We ran rev-vdW-DF2//r2SCAN+rVV10 on RuO4 on clean monoclinic ZrO2(-111) (non-dissociative adsorption, θ = 0.75 nm⁻²) (remark: not checked against measurements) and found that its energy of adsorption, negative when adsorption is favorable is -1.01 eV.
When SiGe (F-43m) with Sb on 3.12% of the Si sites (7.3×10²⁰ cm⁻³) (ordered alloy, periodic array of neutral dopants, at the undoped r2SCAN lattice, site symmetry -43m) is calculated with r2SCAN (remark: not checked against measurements), the average bond length around Sb is 2.611 Å, the off-centre displacement of antimony is 0.00 Å and the mean bond distance between the atom to be replaced and its first neighbours in the perfect host crystal is 2.402 Å.
When the dissociation of adsorbed Ta(N(CH3)2)4 into adsorbed Ta(N(CH3)2)3 and N(CH3)2 on Al-terminated Al3Ta(110) is calculated with optB88-vdW//rev-vdW-DF2 (remark: this method puts whole depositions too far uphill), the energy change of the surface reaction, each species adsorbed on its own is -1.00 eV.
When the reaction cyclo[CH(Si)CHCHCHCH]* → (Cp)* + Si* on Si-terminated tetragonal MoSi2(112) is calculated with optB88-vdW//rev-vdW-DF2 (remark: not checked against measurements; the surface itself rearranges), the energy change of the surface reaction, each species adsorbed on its own is -0.11 eV.
We ran PBEsol ΔSCF on r2SCAN+rVV10 geometries on a Cl atom (bonded to 3 Mo of the surface; one of 3 alike) of reacted PCl3 (split into P (on Mo) and 3 × Cl (on Mo)) on Mo(110) (clean surface) (surface coverage 0.89 nm⁻²) (remark: its lab check passed, but had no case like this; other products may be lower) and found that its Cl 2p3/2 core-level binding energy relative to E_F (calibrated against one experimental peak) is 199.41 eV.
When the •Si≡C3 defect near the SiO2/4H-SiC(1-100) interface (0.2 Å into the 4H-SiC from interface 1, total charge 0, reaction: Si• + H2 → Si-H + H) is calculated with LC-ωPBE (remark: one path at one site in one model; a doubtful saddle; no saddle lies above both ends; the same calculation in HSE06 missed its lab check), the forward barrier height is 0.89 eV.
We ran r2SCAN+rVV10//rev-vdW-DF2 on the elementary step CH2CHCHCH2* + * → CH2CHCHCH* + H* on Rh(111) (remark: the same calculation in rev-vdW-DF2 missed its lab check; the slab's lower magnetic state isn't used) and found that its forward activation barrier from the adsorbed reactant is 0.50 eV and its TS energy vs. gas-phase reactant is -2.22 eV.
When HfCl4 adsorbed on a full inhibitor layer of acetylacetone (enol) (bound by Hacac → C5H7O2* + ½ H2; 2.7 per nm²), less one molecule per cell, on bare Cu(111) (1.48 nm² cell) is calculated with rev-vdW-DF2//r2SCAN+rVV10 (remark: not checked against measurements; its electronic state is in doubt; the inhibitors move aside, over an unknown barrier), the molecular adsorption energy (negative if bound) is -1.89 eV.